Calculated properties

Compound & Symmetry & Functional & Remark & Density of states within about 0.2 eV of the Fermi energy [states/eV per atom] & Spin polarization near E_F [%] & Largest single-site spin moment (m_max) [Bohr magnetons] \\
\hline
Ru2VCr2N5 & R3m & PBEsol & doubtful & 0.655 & 8.11 & 2.331 \\